Calculated properties

Compound	Symmetry	Theory	Energy of mixing from ScZrIn and ScTiIn in the P63/mmc structure [meV/atom]	Poisson's ratio (Hill average)	Longitudinal speed of sound in a polycrystal [km/s]	Transverse speed of sound in a polycrystal [km/s]	Elastic Debye temperature [K]
Sc$_{4}$ZrTi$_{3}$In$_{4}$	C2/m, #12	DFT-PBEsol	3.551	0.277	5.028	2.794	338.0